DFT results

formula	system	theory	remark	resonant phonon-scattering frequency [THz]
zinc-blende boron nitride	H interstitial defect (H$_{\mathrm{i}}$), q = -1	PBEsol (partly with r²SCAN force constants) + T-matrix	not checked against measurements; the defect's scattering is probably a little low; a weak resonance can come from the cell's size	8.2